With r2SCAN ΔSCF on r2SCAN+rVV10 geometries, we obtain for a Si atom (bonded to N and 3 C) of intact adsorbed SiMe3(NMe2) on clean amorphous Al2O3 surface (coverage 0.90 per nm²) (remark: its lab check passed, but had no case like this; one small patch, and a learned potential made the glass; at best metastable, as a reacted form is lower) a Si 2p3/2 core-level binding energy (CLBE, from the surface's pre-adsorption vacuum level, aligned to one measured peak) of 106.92 eV.
Calculations on the reaction CH3* + H* → CH4(g) (recombinative desorption) at two top atoms that face each other across a trough (Ga-CH3 and N-H) on otherwise clean GaN(10-10) surface (1.32 nm² cell) with r2SCAN+rVV10 (remark: this method missed its lab check on barriers) yield an Ea of 1.51 eV and a reverse barrier height with respect to the products in their adsorbed state of 0.67 eV.
With HSE06 on r2SCAN geometries, we obtain for a Zn atom (bonded to 4 O; 2.03 Å from the defect) at an O vacancy (charge +2; the missing O was bonded to 2 In and 2 Zn; nearest metals Zn at 2.0 Å, In at 2.4 Å, Zn at 2.6 Å, In at 2.9 Å and Zn at 3.3 Å) in a-InZnO (In:Zn = 1:5) (remark: such values missed their lab check; a learned potential made the glass) a ⁶⁷Zn quadrupole coupling constant (C_Q) of 24.9 MHz.
Calculations on gaseous TaH2(CH3)Cl2 with ωB97X-D3(BJ) yield a molecular dipole moment of 1.86 D.
Calculations on the gas-phase abstraction Co(EtCp)2 + H → Co(cyclo[C(CHCH3)CHCHCHCH])(EtCp) + H2 with ωB97M-V//ωB97X-D3(BJ) yield an Eckart tunneling correction factor for the highest transition state at 100 °C of 3, an Eckart tunneling correction factor for the highest transition state at 200 °C of 2, an Eckart tunneling correction factor for the highest transition state at 300 °C of 1.6 and an Eckart tunneling correction factor for the highest transition state at 400 °C of 1.4.
Calculations on the gas-phase ligand-exchange reaction RhCl3 + SiH2I2 → RhCl2I + SiH2ClI with ωB97X-D3(BJ) (remark: a ground state's spin is unsure) yield a ΔSr(T = 298 K, P = 1 bar) of 17.8 J/(mol K) and a ΣZPE(products) − ΣZPE(reactants) of 0.4 kJ mol⁻¹.
Calculations on the gas-phase oxidative addition Ir(EtCp)(CO) + CH3CH2I → Ir(C2H5)(EtCp)I(CO) with ωB97X-D3(BJ) yield a ΔS‡ (298 K, 1 bar, singlet path, vs. separated reactants) of -199.1 J/(mol K) and a zero-point energy correction to the activation enthalpy from separated reactants (singlet pathway) of 0.6 kJ mol⁻¹.
Calculations on SiH2Cl2 adsorbed on Si-terminated PtSi(011) (axes b < a < c) with 6.3 Cl per nm² adsorbed beforehand (1.58 nm² cell) with rev-vdW-DF2 (remark: the surface itself rearranges) yield a r(Cl–Si) within the adsorbate of 2.06 Å and a r(Si–H) within the adsorbate of 1.48 Å.